Simulation summary

## BeZnGe2N4 (I-4)
DFT-HSE06 results
volume: 10 Å³/atom

## Hf2MoPb (P4/mmm)
revTPSS results
density of states within about 0.2 eV of the Fermi level: 0.469 states/eV per atom
mean Fermi velocity: 4.437 10⁵ m/s

## Hf6Ga2Ge (P4/mmm, tetragonal)
DFT (LDA) results
density of states within about 0.2 eV of the Fermi level: 1.004 states/eV per atom

## NaBaHgBi (F-43m)
SCAN0 results
theoretical band gap: 1.8 eV